{"compound": "Sc₃MgS", "space_group": "Pm3̄m, No. 221", "system": "Se substitutional on S, with 25% selenium", "method": "HSE06 hybrid DFT", "D(E) averaged from about 0.4 eV below to about 0.4 eV above E_F [states/eV per atom]": 0.567}